First-principles data

Compound  Theory  Remark  Calculated least direct gap [eV]  expt.
chalcopyrite manganese germanium diarsenide  HSEsol  -  1.98  -
filled skutterudite CeP12Ru4  r2SCAN0  -  0.87  optical gap 0.2 eV (filled skutterudite, optical)
orthoferrite TbFeO<sub>3</sub>  PBE0  4f levels left out  4.39  -
iron(II) aluminate spinel  r2SCAN0  -  4.93  -